a single Ge adatom on Al(111); r²SCAN+rVV10; distance to the nearest Al atom (at its lowest site) 2.51 Å; height above the clean surface's outermost atom (at its lowest site) 1.77 Å; magnitude of its Hirshfeld spin moment (at its lowest site) 0.00 μB; energy in the hcp hollow less that in the fcc hollow -0.011 eV